Calculated properties

With r2SCAN on r2SCAN+rVV10 geometries, we obtain for a surface Ru atom (bonded to H and 9 Ru, and to Ru of the adsorbate; level with the adsorbate-free surface's top heavy atom) beside reacted Ru(EtCp)2 (rearranged) on bare Ru(0001) surface (coverage = 0.99/nm2) (remark: other products may be lower) a Bader charge of Ru (ground state) of 0.04 e and a Bader charge of Ru (with the core hole, counting its charge) of -0.26 e.
Calculations on splitting of chemisorbed SiCl₂N(CH₃)₂ into adsorbed SiClN(CH₃)₂ and a chlorine adatom on Si-terminated Mo₅Si₃(110) with RPBE//rev-vdW-DF2 (remark: not checked against measurements) yield a reaction energy (each species adsorbed separately) of -0.67 eV.
Calculations on amorphous gallium zinc oxide (1:2 Ga:Zn) with one O replaced by N (avg. of 5 sites, 1 Ga + 3 Zn around the substituted O position) with HSE06 (remark: a learned potential made the glass; not checked against measurements, and a related check on crystals missed; a single hole may be bound too weakly) yield an effective correlation energy U of 0.12 eV.
With optB88-vdW//rev-vdW-DF2, we obtain for the surface reaction NH₃* + O* → NH₂* + OH* on D0₂₃-structured ZrAl₃(110) terminated by Al (remark: not checked against measurements) a reaction energy (each species adsorbed separately) of -0.34 eV.
With r2SCAN+rVV10, we obtain for RuCp2 adsorbed on bare 4H-SiC(11-20) (coverage 0.93 per nm², intact) (remark: partly dissociated, with a bond stretched by over 18%) a shortest bond from adsorbate Ru to surface Si of 2.43 Å, a shortest bond from adsorbate Ru to surface C of 2.33 Å, a shortest bond from adsorbate C to surface Si of 1.87 Å, a shortest bond from adsorbate C to surface C of 1.55 Å, a largest change in Ru-C bond length on adsorption of 0.864 Å and a largest change in C-C bond length on adsorption of 0.157 Å.
Calculations on the reaction Pt(acac)2(g) + 3/4 CH3CH(CH3)OH(g) → Pt(s) + 7/4 Hacac(g) + 3/4 CH3C(CH3)O(g) + 3/8 C2H4(g) + 1/2 CO(g) (Hacac: acetylacetone (enol), acac: acetylacetonate) with optB88-vdW//rev-vdW-DF2 (remark: this method missed its lab check, putting depositions too far uphill) yield an electronic reaction energy of -0.06 eV, a reaction free energy with each gas at 1 bar (200 °C) of -1.66 eV, a reaction free energy with each gas at 1 bar (300 °C) of -1.95 eV and a reaction free energy with each gas at 1 bar (400 °C) of -2.24 eV.
With r2SCAN+rVV10, we obtain for the reaction O-SiH2I* + OH → O-SiHI* + H2O (hydrogen abstraction by a radical; following O-H* + SiH2I2 → O-SiH2I* + HI; the grafted Si is bonded to one O of the surface) on α-cristobalite SiO₂(101) slab with 4.9 single Si–OH groups per square nanometer of surface (calculated in a cell of 1.63 square nanometers) (remark: not checked against measurements) a reaction energy (from the separated reactants to the separated products) of -1.30 eV, a reaction energy (from the separated reactants to the separated products, at the best site found) of -1.35 eV, a reaction energy (from the separated reactants to the adsorbed products, before desorption) of -1.86 eV and a desorption energy of the gaseous product of 0.55 eV.
Calculations on the aqueous equilibrium [TeO(C2O4)(OH)3]⁻ + C2H2O4 ⇌ [TeO(C2HO4)2(OH)3]⁻ (ligand, in any protonation state: oxalate) with r2SCAN-D4/SMD//B3LYP-D4 with 12 explicit outer waters (remark: not checked against measurements, and ωB97M-V/SMD's mean absolute error on binding constants is 2.5 log units) yield a log10 of the equilibrium constant at 25 °C of -7.3.
Calculations on B on Si's site near the interface of pseudomorphic Si0.75Ge0.25 on Si(001) (0.7 Å into the Si0.75Ge0.25 from interface 1) with r2SCAN (remark: one site in one model; shallow levels aren't counted) yield a stable charge across the gap of Si0.75Ge0.25 of -1 e.
With r2SCAN+rVV10, we obtain for the band of the O-H stretch of hydrogen-bonded OH bonded to three Al (one mode per cell) at the reacting site after the step O-SiMe3* + AlMe3 → O-AlMe2* + SiMe4 (earlier: SiMe3(NMe2) binds at O-H and loses NMe2 as HNMe2) on hydroxyl-covered (0001) face of alpha-Al₂O₃ with 15.3 bridged OH groups/nm² (cell covering 1.4 square nanometres) (remark: such values missed their lab check in r2SCAN+rVV10; the product may have lower forms) a harmonic wavenumber of 3257 cm-1 and a harmonic wavenumber with D in place of H of 2372 cm-1.
With r2SCAN on HSE06 geometries, we obtain for fluorine on the nitrogen site complexed with iron on the gallium site in wurtzite GaN (charge +1, spin 2, about Cs symmetry, nucleus: Ga with 4 N at 1.94 to 1.95 Å, 3.01 Å from the atom with the most spin, mean of 2 alike) (remark: the isotropic part lacks core polarization; in a test radical the isotropic part was over 25% off the all-electron value) an isotropic ⁶⁹Ga hyperfine coupling a of 9.69 MHz and an axial ⁶⁹Ga hyperfine coupling b (A∥ = a + 2b) of 0.94 MHz.
With r2SCAN+rVV10//rev-vdW-DF2, we obtain for the surface reaction CF₃CHO_ads → CF₃CO_ads + H_ads on Ir(111) with 2.9 × 10¹⁴ cm⁻² of preadsorbed I (1.03 nm² of surface per periodic cell) (remark: the same calculation in rev-vdW-DF2 missed its lab check on clean surfaces' barriers; only an estimate, as no saddle converged) an activation barrier from the adsorbed reactant of 0.04 eV and a reverse activation barrier from the separately adsorbed products of 0.62 eV.
Calculations on iron on the tin site in tetragonal rutile SnO₂ (most stable geometry for each charge state) with DD-r2SCAN (remark: the supercell may bias an open shell's anisotropy; not checked against measurements) yield a slope of the formation energy with tensile biaxial strain in the (001) plane (charge +1, Fermi level at the valence band top) of 139 meV/% and a slope of the formation energy with tensile strain under uniaxial stress along [100] (charge +1, Fermi level at the valence band top) of 28 meV/%.
Calculations on the gas-phase protolysis VOCl3 + CH3CH(CH3)OH → VO(CH3CH(CH3)O)Cl2 + HCl with r2SCAN-D4//ωB97X-D3(BJ) (remark: the same calculation in ωB97M-V missed its lab check on activation energies) yield an activation enthalpy at 298 K (from separated reactants, singlet path) of 12.8 kJ/mol.
With r2SCAN+rVV10, we obtain for the etch reaction NiF2(s) + 2 C2H6(g) → Ni(C2H5)2(g) + 2 HF(g) of solid NiF₂ [P42/mnm] an overall reaction energy per atom removed of 5.37 eV.
With RPBE ΔSCF on r2SCAN+rVV10 geometries, we obtain for an N atom (in H3N2; bonded to H and N, and to 2 Cu of the surface) of the adsorbed product of the step N2H4 → NHNH2* + H* (N2H4 dissociates at a bond to H) on bare Cu(110) (coverage 0.93 per nm²) (remark: not checked against measurements; the product may have lower forms) a core-level N 1s binding-energy shift (relative to N bonded to 2 H and N in gaseous N2H4, after adding the adsorbate-free surface's work function) of -2.87 eV.
Calculations on the protolytic elimination of HCl from RhCl₃ + CH₃CH₂OH to form Rh(CH₃CH₂O)Cl₂ in the gas phase with PW6B95-D3(BJ)//ωB97X-D3(BJ) (remark: the same calculation in ωB97M-V missed its lab check on transition metals' reaction enthalpies; a ground state's spin is unsure) yield a reaction enthalpy at 298 K of 11.5 kJ/mol.
With LAK on r2SCAN geometries, we obtain for an O atom (bonded to 3 Ga and 1 Zn; to 2 Ga and 1 Zn without the defect; 3.81 Å from the defect) at interstitial H (charge -1; as a hydroxyl; nearest metals Zn at 2.2 Å, Zn at 2.3 Å, Ga at 2.4 Å, Ga at 2.5 Å and Zn at 2.6 Å) in amorphous gallium-zinc oxide (1:1 Ga:Zn) (remark: such values missed their lab check; a learned potential made the glass; metals trap two of the electrons; includes a lasting rearrangement of the glass) a quadrupole coupling C_Q of ¹⁷O of 3.60 MHz.
Calculations on calcium on the hafnium site complexed with an oxygen-site vacancy in monoclinic HfO₂ (O site with Hf coordination number 3 and average bond distance 2.08 Å, supercell moment 0 μB for charge +2, 1 μB for charge +1, metastable atomic arrangement for charge +2) with HSE06 (remark: may be a broken-symmetry spin state; one charge is never the lowest (negative U); the host also self-traps holes; such energies were too low in their lab check) yield a vertical photoionization energy (hole release from charge +2) of 1.53 eV.
With ωB97M-V/SMD//B3LYP-D4, we obtain for the wet-etch step hydrolysing the Ge-H bond of GeH(SiH₃)₂-H (SiGe cluster model) with water and assisting NH₃ (microsolvated by 3 additional H2O, c(etchant) = 1 mol/L, direct path without an adduct) (remark: this method missed its lab check; the change with temperature is unreliable; ωB97M-V's barriers for Ge and SiGe are far above those from measured etch rates) a Gibbs energy barrier at 80 °C (largest rise from the reactants or any minimum reached first) of 155.9 kJ/mol and a log10 of the Eyring rate per bond in s⁻¹ (80 °C, 1 mol/L of etchant) of -10.2.
With r2SCAN, we obtain for an O atom (bonded to 3 In and 1 Ga; 3.38 Å from the defect) at an O vacancy holding one H (charge +1; as H on metal; the missing O was bonded to 1 In, 1 Ga and 1 Zn; nearest metals Ga at 1.8 Å, Zn at 1.9 Å, In at 2.3 Å, Ga at 3.2 Å and Ga at 3.5 Å) in amorphous phase of In-Ga-Zn-O with 3:2:1 cation stoichiometry (remark: such values missed their lab check; a learned potential made the glass) a quadrupole coupling C_Q of ¹⁷O of 2.63 MHz and a field-gradient asymmetry η of 0.64.
With PBEsol, we obtain for S-substituted polar orthorhombic HfO₂ (Pca2_1) with S on 1.56% of the anion sites (Hf₃₂O₆₃S cell at its equilibrium lattice parameters) (remark: not checked against measurements) a theoretical band gap (counting any defect levels) of 3.53 eV.
Calculations on the reaction GeH3* + H* → GeH2* + H2(g) (elimination from an adsorbed fragment; the group's H leaves with the other site's H) at the two atoms of one dimer (Ge-GeH3 and Ge-H) on 2×1-reconstructed Si(001), otherwise H-terminated (cell cross-section 2.36 nm² parallel to the surface) with RPBE//r2SCAN+rVV10 (remark: not checked against measurements; the path's product lies well above the lowest) yield a reverse barrier (from the adsorbed products) of 0.02 eV.
With PBEsol, we obtain for a periodic (111) heterostructure of alternating SrTiO₃ and BaZrO₃ perovskite layers (2 cation planes alternating with 2, at zero stress, P1 space group, pseudo-cubic axes ordered a ≤ b ≤ c) (remark: not checked against measurements; functionals disagree on how polar it is; omits the quantum motion that keeps real SrTiO3 non-polar) a mean polar displacement of Ti along a of 0.051 Å, a mean polar displacement of Ti along b of 0.029 Å and a mean polar displacement of Ti along c of 0.009 Å.
Calculations on an O atom (bonded to 3 In and 1 Zn; 3.09 Å from the defect) at interstitial H (charge -1; as a hydroxyl; nearest metals Zn at 2.5 Å, In at 2.7 Å, In at 2.9 Å, In at 2.9 Å and In at 3.1 Å) in amorphous indium-zinc oxide (5:1 In:Zn) with LAK on r2SCAN geometries (remark: such values missed their lab check; a learned potential made the glass; it may ionize in a larger cell; metals trap two of the electrons, and in HSE06 such forms are almost never as stable as charge +1; includes a lasting rearrangement of the glass) yield a quadrupole coupling C_Q of ¹⁷O of -1.60 MHz.
With DD-r2SCAN, we obtain for N on O's site in cubic Sc2O3 [Ia-3] (net spin 1 μB at charge 0 and 0 μB at charge -1) (remark: such barriers missed their lab check, and real ones can be far lower) a classical capture barrier from the configuration-coordinate curves (electron capture at charge 0) of 1.47 eV, a Marcus capture barrier (electron capture at charge 0) of 1.47 eV, a classical capture barrier from the configuration-coordinate curves (hole capture at charge -1) of 0.71 eV and a Marcus capture barrier (hole capture at charge -1) of 0.55 eV.
Calculations on Al migration by the vacancy mechanism in Al [Fm-3m] (self-diffusion) with PBEsol on r2SCAN geometries yield an activation energy of diffusion with equilibrium vacancies of 1.33 eV.
Calculations on the reaction Si-O + HF → Si-F + H-O of one molecule with one Si-O bond in La₂Si₂O₇ with an amorphous structure (typical-bond average, N = 2) with r2SCAN on r2SCAN+rVV10 geometries (remark: barely checked against measurements; a learned potential made the glass; probably about 0.2 eV too low, to judge by coupled cluster on molecules; the search is unsure in glasses with a metal; many such bonds gave no path; the molecule may have easier ways to react; at some sites the attacked bond doesn't fully break; includes the molecule's move from another atom, where it may react more easily) yield an activation barrier (from the molecule's lowest state beside the bond) of 0.88 eV.
Calculations on the gas-phase dissociative ionization e⁻ + TaCl4(SMe) → TaCl4 + SMe⁺ (rearranged) + 2 e⁻ with PBE0-D3(BJ)//ωB97X-D3(BJ) (remark: not checked against measurements) yield a thermochemical threshold energy at 0 K of 10.74 eV.
Calculations on HF/Si-terminated NbSi₂(101̄2) with an F precoverage of 16.3 nm⁻² (1.53 nm² of surface per periodic cell) with rev-vdW-DF2 (remark: this method missed its lab check on clean surfaces; the surface itself rearranges; the layer has a lower arrangement that the search missed; may include a further rebuilding of the surface) yield an adsorption energy (negative if bound) of -0.25 eV and a change in adsorption energy from the clean surface (positive if weaker) of -0.04 eV.
Calculations on an ordered monolayer of the silanetriol C6H3F5O3Si (O-H* + R-Si(OH)3 → O-Si(OH)2R* + H2O, R = pentafluorophenyl) on β-Si₃N₄(0001) substrate with 6.0 OH sites/nm² and 6.0 NH sites/nm² (Γ = 4 molecules nm⁻², 2/cell) with BEEF-vdW on rev-vdW-DF2 geometries (remark: this kind of calculation missed its lab check; such changes were mostly too negative; the silanes aren't cross-linked) yield a change in work function on coating (the step in the vacuum level, with no band bending) of -0.40 eV.
Calculations on the reaction MoH2(EtCp)2* → MoH2(cyclo[C(CH2CH2)CHCHCHCH])(EtCp)* + H* on Mo(110) precovered with 9.1 O per nm² (1.75 nm² of surface per periodic cell) with r2SCAN+rVV10//rev-vdW-DF2 (remark: the same calculation in rev-vdW-DF2 missed its lab check on clean surfaces' barriers; an adsorbate's ring lies on the surface, and has nearly left its metal) yield an activation barrier from the adsorbed reactant of 0.97 eV.